When BaHgO2 in R-3m is calculated with DFT (r2SCAN), the highest Γ-point phonon frequency without LO–TO splitting is 643 1/cm, the wavenumber of the most intense Raman band in the 120–400 cm⁻¹ region is 197 1/cm, the Raman efficiency of the most intense line between 120 and 400 cm⁻¹ is 581.5 10⁻⁹ per cm and steradian, the Raman efficiency summed over all non-longitudinal modes between 120 and 400 cm⁻¹ is 581.5 10⁻⁹ per cm and steradian and the fraction of the full spectrum's integrated Raman intensity due to the strongest line from 120 to 400 cm⁻¹ is 61 %.
When AlAsCl6 in P-3 is calculated with r2SCAN+rVV10, the highest Γ-point phonon frequency without LO–TO splitting is 465 1/cm, the wavenumber of the most intense Raman band in the 120–400 cm⁻¹ region is 392 1/cm, the Raman efficiency of the most intense line between 120 and 400 cm⁻¹ is 311.4 10⁻⁹ per cm and steradian, the Raman efficiency summed over all non-longitudinal modes between 120 and 400 cm⁻¹ is 780.4 10⁻⁹ per cm and steradian and the fraction of the full spectrum's integrated Raman intensity due to the strongest line from 120 to 400 cm⁻¹ is 30 %.
When K2CoInH6 in Fm-3m is calculated with DFT (r2SCAN), the highest Γ-point phonon frequency without LO–TO splitting is 1627 1/cm, the frequency ω of the phonon with the highest infrared intensity is 1164 1/cm, the relative contribution of the strongest band to the total infrared intensity is 89 %, the IIR of the most intense line is 58380 km/mol per formula unit and the volume-normalized sum of all IR mode intensities is 520.49 km/mol per Å³.
We ran DFT (r2SCAN) on Ba3(BO3)(PO4) in P63mc and found that its highest Γ-point phonon frequency without LO–TO splitting is 1196 1/cm, its wavenumber of the most intense Raman band in the 120–400 cm⁻¹ region is 177 1/cm, its Raman efficiency of the most intense line between 120 and 400 cm⁻¹ is 31.1 10⁻⁹ per cm and steradian, its Raman efficiency summed over all non-longitudinal modes between 120 and 400 cm⁻¹ is 54.5 10⁻⁹ per cm and steradian and its fraction of the full spectrum's integrated Raman intensity due to the strongest line from 120 to 400 cm⁻¹ is 24 %.
When rhombohedral Ba2BiTaO6 is calculated with DFT (r2SCAN), the highest Γ-point phonon frequency without LO–TO splitting is 775 1/cm, the wavenumber of the most intense Raman band in the 700–1400 cm⁻¹ region is 775 1/cm, the Raman efficiency of the most intense line between 700 and 1400 cm⁻¹ is 0.4 10⁻⁹ per cm and steradian, the Raman efficiency summed over all non-longitudinal modes between 700 and 1400 cm⁻¹ is 0.4 10⁻⁹ per cm and steradian and the fraction of the full spectrum's integrated Raman intensity due to the strongest line from 700 to 1400 cm⁻¹ is 0.0 %.
When LaCd2Si2 in I4/mmm is calculated with DFT (r2SCAN), the highest Γ-point phonon frequency without LO–TO splitting is 371 1/cm, the min. optical phonon freq. is 80 1/cm and the frequency of La vibrating in phase with its periodic images is 91 1/cm.
When ScNb2B4C in R-3m is calculated with DFT (r2SCAN), the highest Γ-point phonon frequency without LO–TO splitting is 823 1/cm, the min. optical phonon freq. is 125 1/cm and the RMS phonon frequency is 494 1/cm.
We ran DFT (r2SCAN) on LaAu2In2 in I4/mmm and found that its highest Γ-point phonon frequency without LO–TO splitting is 152 1/cm, its min. optical phonon freq. is 40 1/cm and its frequency of La vibrating in phase with its periodic images is 70 1/cm.
We ran DFT (r2SCAN) on ZnSeO4 in I-4 and found that its highest Γ-point phonon frequency without LO–TO splitting is 866 1/cm, its wavenumber of the most intense Raman band in the 120–400 cm⁻¹ region is 349 1/cm, its Raman efficiency of the most intense line between 120 and 400 cm⁻¹ is 53.5 10⁻⁹ per cm and steradian, its Raman efficiency summed over all non-longitudinal modes between 120 and 400 cm⁻¹ is 87.3 10⁻⁹ per cm and steradian and its fraction of the full spectrum's integrated Raman intensity due to the strongest line from 120 to 400 cm⁻¹ is 12 %.
We ran DFT (r2SCAN) on RaMnGaN4 in I-4 and found that its highest Γ-point phonon frequency without LO–TO splitting is 994 1/cm, its frequency ω of the phonon with the highest infrared intensity is 801 1/cm, its relative contribution of the strongest band to the total infrared intensity is 59 %, its IIR of the most intense line is 8388 km/mol per formula unit and its volume-normalized sum of all IR mode intensities is 117.99 km/mol per Å³.
We ran DFT (r2SCAN) on KCON in R-3c and found that its highest Γ-point phonon frequency without LO–TO splitting is 1556 1/cm, its wavenumber of the most intense Raman band in the 120–400 cm⁻¹ region is 127 1/cm, its Raman efficiency of the most intense line between 120 and 400 cm⁻¹ is 72.5 10⁻⁹ per cm and steradian, its Raman efficiency summed over all non-longitudinal modes between 120 and 400 cm⁻¹ is 102.9 10⁻⁹ per cm and steradian and its fraction of the full spectrum's integrated Raman intensity due to the strongest line from 120 to 400 cm⁻¹ is 34 %.
We ran DFT (r2SCAN) on CaTi(BO3)2 in R-3 and found that its highest Γ-point phonon frequency without LO–TO splitting is 1226 1/cm, its wavenumber of the most intense Raman band in the 700–1400 cm⁻¹ region is 1226 1/cm, its Raman efficiency of the most intense line between 700 and 1400 cm⁻¹ is 196.6 10⁻⁹ per cm and steradian, its Raman efficiency summed over all non-longitudinal modes between 700 and 1400 cm⁻¹ is 230.7 10⁻⁹ per cm and steradian and its fraction of the full spectrum's integrated Raman intensity due to the strongest line from 700 to 1400 cm⁻¹ is 31 %.
We ran DFT (r2SCAN) on Li6BaPd2 in P6/mmm and found that its highest Γ-point phonon frequency without LO–TO splitting is 452 1/cm, its min. optical phonon freq. is 44 1/cm and its frequency of Ba vibrating in phase with its periodic images is 48 1/cm.
When LiCoP2Se6 in R3 is calculated with r2SCAN+rVV10, the highest Γ-point phonon frequency without LO–TO splitting is 521 1/cm, the frequency ω of the phonon with the highest infrared intensity is 292 1/cm, the relative contribution of the strongest band to the total infrared intensity is 38 %, the IIR of the most intense line is 627 km/mol per formula unit and the volume-normalized sum of all IR mode intensities is 7.58 km/mol per Å³.
We ran DFT (r2SCAN) on TiMoB4 in Pmmm and found that its highest Γ-point phonon frequency without LO–TO splitting is 888 1/cm, its min. optical phonon freq. is 221 1/cm and its RMS phonon frequency is 539 1/cm.
When KGeBr2F in P21/m is calculated with r2SCAN+rVV10, the highest Γ-point phonon frequency without LO–TO splitting is 543 1/cm, the wavenumber of the most intense Raman band in the 120–400 cm⁻¹ region is 183 1/cm, the Raman efficiency of the most intense line between 120 and 400 cm⁻¹ is 306.0 10⁻⁹ per cm and steradian, the Raman efficiency summed over all non-longitudinal modes between 120 and 400 cm⁻¹ is 387.7 10⁻⁹ per cm and steradian and the fraction of the full spectrum's integrated Raman intensity due to the strongest line from 120 to 400 cm⁻¹ is 33 %.
We ran DFT (r2SCAN) on Ba2Mg17 in R-3m and found that its highest Γ-point phonon frequency without LO–TO splitting is 283 1/cm, its min. optical phonon freq. is 69 1/cm and its frequency of Ba vibrating in phase with its periodic images is 78 1/cm.
When BaAg2Sn2 in I4/mmm is calculated with DFT (r2SCAN), the highest Γ-point phonon frequency without LO–TO splitting is 152 1/cm, the min. optical phonon freq. is 16 1/cm and the frequency of Ba vibrating in phase with its periodic images is 79 1/cm.
We ran DFT (r2SCAN) on LaAu2Si2 in I4/mmm and found that its highest Γ-point phonon frequency without LO–TO splitting is 285 1/cm, its min. optical phonon freq. is 32 1/cm and its frequency of La vibrating in phase with its periodic images is 88 1/cm.
We ran DFT (r2SCAN) on V2ReSi6 in C222 and found that its highest Γ-point phonon frequency without LO–TO splitting is 452 1/cm, its min. optical phonon freq. is 176 1/cm and its RMS phonon frequency is 316 1/cm.
We ran DFT (r2SCAN) on YHf2H6 in I4/mmm and found that its highest Γ-point phonon frequency without LO–TO splitting is 1320 1/cm, its min. optical phonon freq. is 90 1/cm and its frequency of H vibrating in phase with its periodic images is 1172 1/cm.
We ran DFT (r2SCAN) on NaCu3Pb5 in P6/mmm and found that its highest Γ-point phonon frequency without LO–TO splitting is 164 1/cm, its min. optical phonon freq. is 20 1/cm and its frequency of Na vibrating in phase with its periodic images is 76 1/cm.
When LiCoAs in F-43m is calculated with DFT (r2SCAN), the highest Γ-point phonon frequency without LO–TO splitting is 380 1/cm, the min. optical phonon freq. is 233 1/cm and the RMS phonon frequency is 257 1/cm.
We ran DFT (r2SCAN) on LuRhF6 in R-3 and found that its highest Γ-point phonon frequency without LO–TO splitting is 615 1/cm, its Raman shift of the most intense peak is 615 1/cm, its absolute Raman efficiency of the dominant line at wavenumbers greater than 50 cm⁻¹ is 104.0 10⁻⁹ per cm and steradian, its total Raman dS/dΩ (non-LO modes with ω > 50 cm⁻¹) is 216.5 10⁻⁹ per cm and steradian and its integrated intensity of the strongest Raman peak relative to the total above 50 cm⁻¹ (LO modes excluded) is 48 %.